Within CHGNet 0.3.0 (machine-learned potential), the (110) face of tetragonal ScGaAlN3 (I4mm) (film thickness 8.6 Å) is found to have a surface energy of 0.33 J/m2. The (010) face of orthorhombic FeB4 (Pnnm) (film thickness 7.9 Å) was studied in DFT (LDA) (remark: doubtful: it includes the strain energy of another functional's geometry), where its surface energy equals 4.18 J/m2. The (111) face of L12 HfAl3 (film thickness 7.0 Å) was studied in DFT (r2SCAN) (remark: doubtful: it includes the strain energy of another functional's geometry), where its surface energy equals 1.21 J/m2. Within r2SCAN+SOC, the (11-20) surface of ZnSiSb2 (R3m) (8.6 Å film) (remark: doubtful: it includes the strain energy of another functional's geometry) is found to have a surface energy of 0.49 J/m2. Within RPBE, the (10-10) face of ScMn2 Laves phase (film thickness 8.4 Å) (remark: doubtful: it includes the strain energy of another functional's geometry) is found to have a surface energy of 2.01 J/m2. Within DFT (PBEsol), the (110) surface of B2 HfCo (Pm-3m) (6.6 Å film) is found to have a surface energy of 1.89 J/m2. Within PET-OMAD-S (machine-learned potential), the (110) face of tetragonal LuNbO4 (I41/amd) (film thickness 10.1 Å) is found to have a surface energy of 0.42 J/m2. The (0001) face of rhombohedral ScInO3 (R-3) (film thickness 4.8 Å) was studied in DFT (PBEsol), where its surface energy equals 1.29 J/m2.